First-principles data

monoclinic Fe₂PdPtTe₈ [C2/m] by r²SCAN -> near-Fermi-level density of states (DOS, window half-width ≈ 0.4 eV) 0.457 states/eV per atom, DOS spin polarization near E_F -24.54 %, highest spin moment of any atom 1.374 Bohr magnetons
tetragonal CaCoPdGe₂ [I4̄m2] by r²SCAN -> near-Fermi-level density of states (DOS, window half-width ≈ 0.4 eV) 0.494 states/eV per atom, DOS spin polarization near E_F -3.53 %, highest spin moment of any atom 1.302 Bohr magnetons
CrRh2Se4 [P-1], Ir substituting for Rh, 1 in 8 by r²SCAN -> near-Fermi-level density of states (DOS, window half-width ≈ 0.4 eV) 0.340 states/eV per atom, total spin moment m_s of the cell 0.043 Bohr magnetons, highest spin moment of any atom 3.378 Bohr magnetons
monoclinic ZrNbSe₂Te₂ [P2/m], Sb-for-Te substitution, 1/8 substitution by rVV10 -> near-Fermi-level density of states (DOS, window half-width ≈ 0.4 eV) 0.576 states/eV per atom
Rb2PdAgF6 [I4/mmm], neutral F vacancy (site 1 of 2), 30-atom cell by HSE06 (remark: doubtful: the run may have ended in a false, metastable or unconverged electronic or spin state) -> near-Fermi-level density of states (DOS, window half-width ≈ 0.4 eV) 0.152 states/eV per atom
hexagonal Fe₇Co [P6̄m2], Mn-for-Fe substitution (site 2 of 4), doped with 14.3% manganese by r²SCAN (remark: doubtful: the cells may be in different spin or electronic states, so their differences needn't come from the stated change) -> near-Fermi-level density of states (DOS, window half-width ≈ 0.4 eV) 1.303 states/eV per atom
monoclinic Ba₂Pt₃ [C2/c], neutral Pt interstitial, cell size N_atoms = 30 by HSE06 -> near-Fermi-level density of states (DOS, window half-width ≈ 0.4 eV) 0.239 states/eV per atom
tetragonal ScTiPd₆ [P4/mmm], neutral Pd antisite on the Ti site, cell size N_atoms = 32 by r²SCAN (remark: doubtful) -> near-Fermi-level density of states (DOS, window half-width ≈ 0.4 eV) 0.724 states/eV per atom
rhombohedral Zr₃TaS₈ [R3̄m] by rVV10 -> near-Fermi-level density of states (DOS, window half-width ≈ 0.4 eV) 0.325 states/eV per atom
Co2Al5 [P63/mmc], Sb substituting for Al (next to 6 Al and 6 Co), 1 in 20 by PBEsol (remark: doubtful: the average over energy may be far from the value at the Fermi level itself, and can even change the other way) -> near-Fermi-level density of states (DOS, window half-width ≈ 0.4 eV) 0.326 states/eV per atom
V2MoAu [P4/mmm], Hg substituting for Au, 1 in 8 by r2SCAN+D3(BJ)-ATM -> near-Fermi-level density of states (DOS, window half-width ≈ 0.4 eV) 1.021 states/eV per atom
cubic Nb₆RuAu [Pm3̄], neutral Au antisite on the Ru site, cell size N_atoms = 32 by HISS -> near-Fermi-level density of states (DOS, window half-width ≈ 0.4 eV) 0.683 states/eV per atom
monoclinic LaY₂ScP₄ [P2/m] by r²SCAN -> near-Fermi-level density of states (DOS, window half-width ≈ 0.4 eV) 0.091 states/eV per atom
hexagonal Ti₃SiGe₂ [P6₃/mmc], Ta-for-Ti substitution (next to 6 Ge), 1/18 substitution by r²SCAN -> near-Fermi-level density of states (DOS, window half-width ≈ 0.4 eV) 0.370 states/eV per atom
Ta2RuSi2 [C2/m] by r2SCAN+rVV10 -> near-Fermi-level density of states (DOS, window half-width ≈ 0.4 eV) 0.428 states/eV per atom
trigonal CaZnIn [P31m] by r²SCAN -> near-Fermi-level density of states (DOS, window half-width ≈ 0.4 eV) 0.550 states/eV per atom
tetragonal Y₄PtIn₃ [P4/mmm] by r2SCAN+SOC -> near-Fermi-level density of states (DOS, window half-width ≈ 0.4 eV) 0.562 states/eV per atom
Ni [Fm-3m] by HSE06 -> near-Fermi-level density of states (DOS, window half-width ≈ 0.4 eV) 0.678 states/eV per atom, DOS spin polarization near E_F -77.88 %, highest spin moment of any atom 0.967 Bohr magnetons [observed: ordered moment = 0.6 μB (fcc, for Ni, 0 K, neutron diffraction)]
monoclinic ScIn₂Hf₄N₇ [C2/m], Al-for-In substitution, 1/4 substitution by LDA -> near-Fermi-level density of states (DOS, window half-width ≈ 0.4 eV) 0.167 states/eV per atom
monoclinic MnFe₈Pt₂Pd [Pm], neutral Fe antisite on the Pt site (next to 11 Fe and 1 Mn), cell size N_atoms = 24 by r²SCAN (remark: not the ground state) -> near-Fermi-level density of states (DOS, window half-width ≈ 0.4 eV) 0.669 states/eV per atom, DOS spin polarization near E_F -54.70 %, total spin moment m_s of the cell 57.37 Bohr magnetons, highest spin moment of any atom 3.571 Bohr magnetons
TiCoNi2Si2 [P21/m], neutral Ti-on-Si antisite (7-fold site), 24-atom cell by HSE06 -> near-Fermi-level density of states (DOS, window half-width ≈ 0.4 eV) 0.398 states/eV per atom
rhombohedral Sc₄Rh₂PdZn [R3̄m], Ta-for-Sc substitution (next to 1 Pd, 4 Rh and 3 Zn), 1/16 substitution by r2SCAN+SOC -> near-Fermi-level density of states (DOS, window half-width ≈ 0.4 eV) 0.592 states/eV per atom
Pt5Cu7 [P3m1], Li substituting for Cu (site 6 of 7), 14.3% Li by r²SCAN -> near-Fermi-level density of states (DOS, window half-width ≈ 0.4 eV) 0.449 states/eV per atom
rhombohedral ScRh₃Si₇ [R3̄c], Ga-for-Si substitution (9-fold site), 1/28 substitution by HSEsol -> near-Fermi-level density of states (DOS, window half-width ≈ 0.4 eV) 0.062 states/eV per atom
monoclinic Ge₂SbTe₃ [P2₁/m] by vdW-DF-cx -> near-Fermi-level density of states (DOS, window half-width ≈ 0.4 eV) 0.261 states/eV per atom
sudovikovite (PtSe₂), Sc-for-Pt substitution, 1/9 substitution by HSE06 -> near-Fermi-level density of states (DOS, window half-width ≈ 0.4 eV) 0.142 states/eV per atom
tetragonal SrMg₂In₉ [P4/mmm], neutral In vacancy (site 1 of 4), cell size N_atoms = 24 by PBEsol -> near-Fermi-level density of states (DOS, window half-width ≈ 0.4 eV) 0.445 states/eV per atom
tetragonal MgY₂Ag₅ [I4/mmm] by LDA -> near-Fermi-level density of states (DOS, window half-width ≈ 0.4 eV) 0.552 states/eV per atom
tetragonal Hf₂ZrTiPd₄Ge₈ [I4mm] by r2SCAN+SOC -> near-Fermi-level density of states (DOS, window half-width ≈ 0.4 eV) 0.529 states/eV per atom, energy of mixing ΔE_mix (reference states: HfTiPd₂Ge₄ and HfZrPd₂Ge₄, both in space group P4mm) 6.078 meV atom⁻¹
cubic Sc₃SiC [Pm3̄m], Ge-for-Si substitution, 1/8 substitution by r²SCAN -> near-Fermi-level density of states (DOS, window half-width ≈ 0.4 eV) 0.424 states/eV per atom
Ru7CoAl8 [Cmmm], neutral Al vacancy (next to 8 Ru), 32-atom cell by r²SCAN -> near-Fermi-level density of states (DOS, window half-width ≈ 0.4 eV) 0.809 states/eV per atom
Nb4N5 [I4/m], Hf substituting for Nb, 25% Hf by LAK -> near-Fermi-level density of states (DOS, window half-width ≈ 0.4 eV) 0.188 states/eV per atom